HSE06 predicts that Mn on Al's site in amorphous Al2O3 (mean over sites) (remark: this method failed its lab check; a learned potential made the glass; only 3 of 6 sites gave a value) has an effective correlation energy U_eff at q = +1 of 1.43 eV.
HSE06 gives tungsten on the silicon site in melt-quenched amorphous Si-N-O (40 at.% N and 20 at.% O, balance Si) (site average) (remark: this method failed its lab check in oxides; a learned potential made the glass) an effective correlation energy U_eff at q = +1 of 1.37 eV and an effective correlation energy U_eff at q = 0 of 1.36 eV.
HSE06 gives C on O's site in amorphous Hf2Si2O5N2 (mean over sites) (remark: this method failed its lab check in oxides; a learned potential made the glass) an effective correlation energy U_eff at q = +1 of 0.18 eV, an effective correlation energy U_eff at q = 0 of 0.05 eV and an effective correlation energy U_eff at q = -1 of 0.37 eV.
HSE06 gives chromium on the tantalum site in melt-quenched amorphous O-Ta (28.6 at.% Ta, balance O) (site average) (remark: this method failed its lab check; a learned potential made the glass) an effective correlation energy U_eff at q = 0 of 0.45 eV, an effective correlation energy U_eff at q = -1 of 0.37 eV and an effective correlation energy U_eff at q = -2 of 1.66 eV.
HSE06 predicts that hydrogen at an interstitial site in melt-quenched amorphous O-Zr-Si (16.7 at.% Zr and 16.7 at.% Si, balance O) (site average) (remark: this method failed its lab check; a learned potential made the glass; only 3 of 6 sites gave a value) has an effective correlation energy U_eff at q = 0 of -1.31 eV.
HSE06 gives sulfur on the oxygen site in melt-quenched amorphous O-Y (40 at.% Y, balance O) (site average) (remark: this method failed its lab check; a learned potential made the glass; only 1 of 5 sites gave a value) an effective correlation energy U_eff at q = 0 of 3.68 eV.
HSE06 predicts that platinum on the silicon site in melt-quenched amorphous O-Si-N (36.4 at.% Si and 18.2 at.% N, balance O) (site average) (remark: this method failed its lab check in oxides; a learned potential made the glass; HSE06 spreads holes too much in silica; only 3 of 6 sites gave a value) has an effective correlation energy U_eff at q = 0 of 1.94 eV.